orthorhombic potassium yttrium diphosphate (KYP2O7) (#63)
functional: DD-RSH-CAM with spin-orbit coupling
theoretical band gap: 9.83 eV

tetragonal BaCuF4 (#140)
functional: HSE06
theoretical band gap: 5.43 eV